| Compound | Space group | Case | Functional | Remark | Result |
|---|---|---|---|---|---|
| Ni5Fe | Pmmm | [001], [010] shear strain component = +3.38% | PBEsol | - | magnetic moment 0.95 μ_B/atom |
| Co8Ir | I4/mmm | - | PBEsol | - | mass density 11.25 g/cc; avg. NN distance rNN 2.432 angstrom; a 7.468 angstrom; c lattice constant 3.514 angstrom; ⟨dNN⟩ (Co site, 12-fold coordination) 2.484 angstrom |
| In6N3PAs2 | P3m1 | P3m1 atomic arrangement with 17% mixed pairs | r²SCAN | - | mass density 5.981 g/cc; avg. NN distance rNN 2.308 angstrom; a 3.886 angstrom; c lattice constant 38.72 angstrom |
| Ag4Cu4Co | I4/mmm | - | r²SCAN | not the ground state | mass density 9.655 g/cc; avg. NN distance rNN 2.626 angstrom; a 8.198 angstrom; c lattice constant 3.811 angstrom; ⟨dNN⟩ (Co site, 12-fold coordination) 2.756 angstrom |
| GeSi5 | C222 | +3% biaxial strain in (001), no Poisson relaxation | PBE0 | - | calculated minimum direct energy gap 1.641 eV |
| CuPt5 | Cmmm | - | PBEsol | - | volume per atom 14.5 Å3/atom |
| AuNiNb6 | Pm-3 | - | r²SCAN | - | DOS within ~0.2 eV of EF 1.263 states/eV per atom; Hill-averaged shear modulus GH 79.51 GPa; isotropic Young's modulus in the Voigt–Reuss–Hill (VRH) scheme 209.5 GPa; C11 357.1 GPa; C12 108.6 GPa; C44 58.51 GPa |
| Ni7PdPtMn3 | Pmmm | under 6 GPa | WC | - | DOS within ~0.4 eV of EF 1.061 states/eV per atom; spin polarisation of the electronic states near the Fermi level 9.80 %; max. atomic spin moment ms 3.181 μB |
| W6PtRh | P4/mmm | -2% uniaxial strain along [001] | MS0 | - | DOS within ~0.2 eV of EF 0.860 states/eV per atom |
| IrRuNb2O8 | Imm2 | - | PBEsol+DMFT | - | long-time d-shell moment in the paramagnet (maximum over sites) 0.805 μB; largest instantaneous d-shell moment m_inst 1.420 μB |
| Ni3Fe8Mn | Pmmm | - | SevenNet-0 (machine-learned potential) | - | Hill-averaged shear modulus GH 53.27 GPa; isotropic Young's modulus in the Voigt–Reuss–Hill (VRH) scheme 145.8 GPa; isotropic Poisson ratio (VRH) 0.369; polycrystalline longitudinal elastic wave velocity vl 5.639 km s⁻¹; isotropic aggregate VS 2.570 km s⁻¹; Debye temperature ΘD from the average sound velocity 380.7 K |
| W3Ta2C2N3 | Amm2 | (010) biaxial strain, ε = -4.5% | PBEsol | - | strain energy per atom 128.1 meV atom⁻¹; average in-plane stress (tensile positive) -45.03 GPa |